With r2SCAN, we obtain for the Σ5 (790)/(11 -3 0)[001] asymmetric tilt grain boundary in bcc Ta (remark: this method missed its lab check) a grain boundary energy of 1.581 J/m^2 and an interfacial excess volume per unit area of 0.21 angstrom. With RPBE, we obtain for the (10-13)[1-210] symmetric tilt grain boundary in hcp Ru (remark: not checked against measurements) a separation energy of 4.96 J/m^2. Calculations on the reaction SiH4(g) → SiH3* + H* (dissociative adsorption) at the two atoms of one dimer (bare Si and bare Si) on clean Si0.25Ge0.75(001)-2×1, strained to the lattice of Si (−3.0%) (2.36 nm² cell) with HSE06-D3(BJ)//r2SCAN+rVV10 (remark: not checked against measurements; one random arrangement of the alloy) yield an E_ads of the unreacted molecule (negative = bound) of -0.46 eV and an E_rxn (product vs. separated reactants) of -2.24 eV. With PBE0-D3(BJ)//ωB97X-D3(BJ), we obtain for the gas-phase dissociation TMDSO → CH3SiHOSiH(CH3)2 + CH3 (parent molecule: 1,1,3,3-tetramethyldisiloxane) (remark: not checked against measurements) a bond dissociation energy D_0 of 3.82 eV. With ωB97M-V/SMD//B3LYP-D4, we obtain for aqueous-phase acidic hydrolysis of the silicon–nitrogen bond by H₃O⁺ in silicon nitride modeled as the Si(NH₂)₃-NHSi(OH)₃ cluster (3 further explicit waters, etchant at 1 mol/L, associative path) (remark: this method missed its lab check; in ωB97M-V/SMD it lies below a neighboring minimum, so is no barrier from that side) a G_rel of the 2nd TS (H transfer, 25 °C, reference: reactants at infinite separation) of -9.4 kJ mol⁻¹. Calculations on the gas-phase ligand-exchange reaction InCl₃ + BH₃ → InHCl₂ + BH₂Cl with ωB97X-D3(BJ) yield a r(In–H) for the bond formed in the first product of 1.69 angstrom, a MBO of the newly formed In–H bond in product 1 of 0.95 and a Hirshfeld atomic charge of indium in product 1 of 0.62 e. With B2GP-PLYP-D3(BJ)//ωB97X-D3(BJ), we obtain for dissociative electron ionisation of an isolated TaI molecule into Ta⁺, neutral I and 2 outgoing electrons (remark: not checked against measurements; includes a large, rough spin-orbit shift; a ground state's spin is unsure; an atom's spin-orbit lowering may be too small) a thermochemical threshold at 0 K of 10.11 eV. With r2SCAN+rVV10, we obtain for a ferroelectric Pca2_1 Hf₀.₅Zr₀.₅O₂(001) film sandwiched between Ti-terminated TiN(111) electrodes under short-circuit conditions (8 cation planes thick, ordered alloy, at -1% biaxial strain, rock-salt TiN strained to fit the film, abrupt single-domain model, polarization counted from cubic fluorite, planes counted from the interface that the polarization points away from) (remark: not checked against measurements) an average cation Bader charge in cation layer 7 of 2.65 e and an average cation Bader charge in cation layer 8 of 1.84 e. Calculations on the gas-phase reaction SeH(nPr) → SeH + nPr with ωB97M(2)//PBE0-D3(BJ) yield a bond dissociation energy at 298 K (as an enthalpy) of 269.4 kJ mol⁻¹. With r2SCAN+rVV10, we obtain for one Kr atom in hydrogenated amorphous silicon carbide (a-SiC:H, 42 at.% H, Si₄₀C₄₄H₆₀ cell) (at one cell's lowest site, centred 1.64 Å from the nearest atom of the undisturbed glass, closest contact Kr to H 2.37 Å) (remark: not checked against measurements; the glass is a bond-switching model) a dissolution energy (referenced to the free gas, negative if favorable) of 0.65 eV and a zero-point energy correction to the solution energy of 0.02 eV. With rev-vdW-DF2, we obtain for atomic F adsorbed on bare NiSi(010), in the setting Pnma, whose b is the shortest axis (coverage 0.89 per nm²) (remark: not checked against measurements; may include a relaxation of the slab itself; the thin slab distorts; the surface is metastable, as it has a lower form) a binding energy to the surface (negative if bound) of -5.59 eV and an adsorption energy relative to ½ F₂ of -4.41 eV. With ωB97M-V/SMD//B3LYP-D4 with no outer waters, we obtain for C₃H₆NO₂⁻ in aqueous solution (singlet; ligand, in any protonation state: L-alaninate) an IAO partial charge of the most negatively charged donor atom of -0.79 e and a most positive IAO partial charge among the hydrogen atoms of 0.291 e.